Computed values

- HfRuCo2B (P2/m), Ir substituting for Ru, 1 in 6: DFT-PBEsol density of states N(E) averaged over approximately EF ± 0.4 eV 0.486 states/eV per atom, spin polarisation of the electronic states near the Fermi level -28.08 %, cell spin magnetic moment 4.63 μ_B, largest on-site spin moment 0.447 μ_B
- Mn4WV3 (Pmmm, no. 47), neutral Mn-on-vanadium antisite defect (Mn_{V}) (14-fold site), 32 atoms per supercell, pure elements as reference: optB88-vdW (remark: doubtful: it includes the strain energy of another functional's geometry) formation enthalpy 0.70 eV
- Sc3Pt2Ga3 (P-62m), (10-10) surface, 18.3 Å film: DFT-PBEsol surface energy γ 1.72 J/m^2
- ZnHg4S5(1 0 0) surface (I-4m2, no. 119), 8.1 Å slab: SOGGA VBM depth below vacuum 5.46 eV
- Ga3Ti10As3 (P-62m, no. 189), substitutional Hf impurity at the Ti site (Hf_{Ti}) (next to 2 As, 3 Ga and 10 Ti), 1 of 20 replaced: DFT (r2SCAN) substitutional energy -0.10 eV
- Sc3InAl3N7 (Cm), Mg substituting for Sc (site 3 of 3), 1 in 9: hybrid DFT (HSE06) (remark: doubtful: it includes the strain energy of another functional's geometry) substitutional energy 3.90 eV
- Zn2Co3FeTi6 (I4mm, no. 107): PET-OMat-S (machine-learned potential) isotropic shear modulus μ (Hill approximation) 48.14 GPa, Hill Young's modulus EH 129.4 GPa, maximum phonon frequency at Γ (simulation cell) 299.9 cm-1, VRH Poisson's ratio 0.344, polycrystalline longitudinal sound velocity 5.606 km s⁻¹, vt (polycrystal) 2.731 km s⁻¹
- CuTlS (P4/nmm, no. 129): HSEsol calculated energy band gap 0.58 eV